Calculated properties

Within DFT (PBE), Cd₄CrTe₅ in I4̄ is found to have a formation energy of -0.31 eV/atom.
Within a learned potential, which relaxed it where DFT didn't, ScMn₆Ga₄Sn₂ in P6/mmm is found to have a volume, as a learned potential alone relaxes it of 15.69 Å³ per atom, a formation energy, as a learned potential alone relaxes it of -0.247 eV per atom and an energy above rivals, as a learned potential alone relaxes it of 7 meV per atom.
Within HSEsol, Cs2Ba3SnCl4 in Immm is found to have a volume of 39.0 Å³/atom.
Within r2SCAN+rVV10, Ta₂Te in P4/mmm is found to have a volume of 21.6 Å³/atom.
Ta₄WGe₃ in I4/mcm was studied in r2SCAN meta-GGA, where its net magnetic moment equals 0.00 μB/atom.
Within r2SCAN+rVV10, RbKIn₂Se₄ in P4/mcc is found to have an energy given off on taking up O2 of 3.69 eV per molecule and a mass that the first step takes up as O2 of 7.2 %.
Rb2MnCl4 in I4/mmm was studied in r2SCAN+U+rVV10, where its formation energy equals -2.03 eV/atom.
Zr₂Mo₃Co in R3̄m was studied in r2SCAN meta-GGA, where its net magnetic moment equals 0.00 μB/atom.